We ran r2SCAN+rVV10 on a neutral Ni interstitial in Ni2AgTe3 (P-3m1) (36-atom cell) and found that its density of states within about 0.4 eV of the Fermi level is 0.360 states/eV per atom.
When a neutral palladium-on-aluminum antisite (Pd_Al) in TiPd₉Al₂ (No. 123) (48-atom cell) is calculated with GGA-PBEsol, the density of states within about 0.4 eV of the Fermi level is 0.727 states/eV per atom.
We ran r2SCAN+SOC on Sr₂PtCuAl₄ (No. 6) and found that its density of states within about 0.4 eV of the Fermi level is 0.408 states/eV per atom.
We ran r²SCAN on the neutral zinc vacancy (V_Zn) (site 1 of 2) in Zn₃GeSb₄ (No. 121) (32-atom cell) and found that its density of states within about 0.4 eV of the Fermi level is 0.451 states/eV per atom.
When an iron substitutional on titanium (Fe_Ti) in D022 titanium trialuminide (No. 139) (1 in 9) is calculated with r²SCAN, the density of states within about 0.4 eV of the Fermi level is 0.412 states/eV per atom, the spin polarisation near the Fermi level is -0.70 %, the net spin moment of the cell is 2.826 μB and the largest spin moment on one atom is 2.496 μB.
We ran HISS on Ta substituting for W (next to 4 Ti and 10 W) in Ti2W7 (P-3m1) (1 in 28) and found that its density of states within about 0.4 eV of the Fermi level is 0.581 states/eV per atom.
We ran GGA-PBEsol on HfTiV₂Ge₂ (No. 63) and found that its density of states within about 0.4 eV of the Fermi level is 0.629 states/eV per atom.
When Ti₄C₃O (No. 65) is calculated with OFR2, the density of states within about 0.4 eV of the Fermi level is 0.324 states/eV per atom.
We ran GGA-PBEsol on a neutral sodium-on-tellurium antisite (Na_Te) in NaZr₂AsTe₂ (No. 166) (24-atom cell) and found that its density of states within about 0.4 eV of the Fermi level is 0.305 states/eV per atom.
When a lithium substitutional on silver (Li_Ag) in PdAg₃ (No. 194) (1 in 18) is calculated with HSE, the density of states within about 0.4 eV of the Fermi level is 0.225 states/eV per atom.
We ran GGA-PBEsol on Fe₇Co (No. 47) and found that its density of states within about 0.4 eV of the Fermi level is 0.866 states/eV per atom, its spin polarisation near the Fermi level is 23.68 % and its largest spin moment on one atom is 2.525 μB.
We ran HSE on IrB (Cmcm) and found that its density of states within about 0.4 eV of the Fermi level is 0.079 states/eV per atom.
When a silicon substitutional on aluminum (Si_Al) (next to 6 Al, 2 Mo, 2 Rh and 2 W) in WMoRhAl₅ (No. 123) (1 in 20) is calculated with HSE (remark: doubtful: the cell isn't fully relaxed), the density of states within about 0.4 eV of the Fermi level is 0.333 states/eV per atom.
When an indium substitutional on vanadium (In_V) in Cu3Au-type VIr₃ (1 in 8) is calculated with r2SCAN+SOC, the density of states within about 0.4 eV of the Fermi level is 0.587 states/eV per atom.
We ran r2SCAN+SOC on Cd substituting for Al (site 2 of 2) in NbPt12Al3 (P4/mmm) (1 in 6) and found that its density of states within about 0.4 eV of the Fermi level is 0.484 states/eV per atom.
We ran GGA-PBEsol on LaPdAl₁₁ (No. 2) and found that its density of states within about 0.4 eV of the Fermi level is 0.435 states/eV per atom.
We ran r²SCAN on a copper substitutional on palladium (Cu_Pd) in Fe₃PtPdNi₃ (No. 99) (1 in 4) and found that its density of states within about 0.4 eV of the Fermi level is 0.737 states/eV per atom, its spin polarisation near the Fermi level is -62.02 %, its net spin moment of the cell is 47.22 μB and its largest spin moment on one atom is 3.213 μB.
When an iron substitutional on rhodium (Fe_Rh) (13-fold site) in MoRh₃Al₂ (No. 123) (1 in 12) is calculated with r2SCAN+rVV10, the density of states within about 0.4 eV of the Fermi level is 0.334 states/eV per atom.
We ran GGA-PBEsol on PdAl₄Si (No. 141) and found that its density of states within about 0.4 eV of the Fermi level is 0.285 states/eV per atom.
When Ti₂MnRh₂CuGa₂ (No. 115) is calculated with GGA-PBEsol, the density of states within about 0.4 eV of the Fermi level is 0.422 states/eV per atom.
When PtTiNb₂S₈ (No. 156) is calculated with vdW-DF, the density of states within about 0.4 eV of the Fermi level is 0.377 states/eV per atom.
When an iodine substitutional on tellurium (I_Te) in ordered ScTe₀.₅Se₀.₅ (No. 160) (1 in 7) is calculated with r2SCAN+SOC, the density of states within about 0.4 eV of the Fermi level is 0.571 states/eV per atom.
When a mercury substitutional on zinc (Hg_Zn) in Cu₆Zn (No. 148) (1 in 4) is calculated with r2SCAN+SOC, the density of states within about 0.4 eV of the Fermi level is 0.290 states/eV per atom.
When CoCu6Al (R-3m) is calculated with GGA-PBEsol, the density of states within about 0.4 eV of the Fermi level is 0.655 states/eV per atom, the spin polarisation near the Fermi level is -46.60 % and the largest spin moment on one atom is 1.398 μB.